DFT results

transition-state theory on optB88-vdW//r2SCAN+rVV10 (no better than guessing on published processes) gives the initial uptake of bis(ethylcyclopentadienyl)ruthenium after the inhibitor C6H6 (100 Pa; a full layer wherever it stays) on uncovered Ru(0001) vs. NH₂/NH-terminated amorphous Si₃N₄ (4.3 and 4.3 per nm² respectively) (precursor partial pressure 10 Pa) (remark: r2SCAN+rVV10 missed its lab check on sticking probabilities; first steps on ideal surfaces, not a film's selectivity; one patch of a glass that a learned potential made; the slab has a lower form; this approach missed its lab check on selectivity; uptake on Ru(0001) is rough; uptake on Si3N4 is rough) a log10 uptake rate on Ru(0001) minus log10 uptake rate on Si₃N₄ at 150 °C of 9.5.